Computed values

additional Cl atom in a-Ta$_{75}$Si$_{25}$, in one cell, at the most stable site, with nearby atoms Ta 2.41, Ta 2.42, Ta 2.45, Ta 2.54, Ta 2.57, Si 2.74, Si 2.75 Å away
functional: r2SCAN meta-GGA
remark: a most stable site has a host atom moved to another place, and a lower one may have been missed; a learned potential made the glass
partial charge on chlorine from Bader analysis: -0.97 e
est. partial vol. of Cl: 18.5 Å³
largest displacement of any host atom (here Si): 4.55 angstrom

MoN (molybdenum mononitride) (Pnma), Cl$_{\mathrm{i}}$, competing low-energy geometry, Cl_N plus the kicked-out N in an off-lattice position, Cl coordination: 6 Mo + 8 N, d(Cl–nearest ideal N site) = 0.10 Å
functional: r2SCAN meta-GGA
q$_{Bader}$(Cl): -0.81 e
QTAIM atomic basin volume of Cl: 13.4 Å³

fluorinated bixbyite Y$_{2}$O$_{3}$(111) with a bridging fluorine density of 3.1 × 10¹⁴ cm⁻², Cl atom (bonded to 3 Y of the surface) of reacted MoO2Cl2 (split into ClMoO2 (on O and Y) and Cl (on Y)), surface coverage 0.52 nm⁻²
functional: r2SCAN on r2SCAN+rVV10 geometries
remark: other products may be lower
atoms-in-molecules (AIM) charge on Cl in the ground state: -0.81 e
final-state Bader charge of Cl, including the core-hole charge: -0.01 e
Bader electrons gained by the adsorbate upon core-hole creation (overestimates the charge transfer): 0.17

uncovered (111) face of silver, Cl atom (in Cl4Mo; bonded to Mo, and to 2 Ag of the surface) of the adsorbed product of the step MoCl5 → MoCl4* + Cl*, surface coverage 0.87 nm⁻²
functional: r2SCAN on r2SCAN+rVV10 geometries
remark: may be in another magnetic state; the product may have lower forms
atoms-in-molecules (AIM) charge on Cl in the ground state: -0.57 e
final-state Bader charge of Cl, including the core-hole charge: -0.02 e
Bader electrons gained by the adsorbate upon core-hole creation (overestimates the charge transfer): 0.68

hydroxylated monoclinic HfO2(-111), with 2.3 terminal OH and 2.3 bridging OH per nm², Cl atom (in Cl5W; bonded to W; Cl-W 2.28 Å; one of 2 alike) of reacted WCl6 (split into Cl5W (on Hf and O) and Cl (on Hf)), coverage 0.76 per nm²
functional: r2SCAN on r2SCAN+rVV10 geometries
remark: other products may be lower; less sure, as electrons probably drifted into a level that the hole pulls down
final-state Bader charge of Cl, including the core-hole charge: 0.11 e
Bader electrons gained by the adsorbate upon core-hole creation (overestimates the charge transfer): 0.20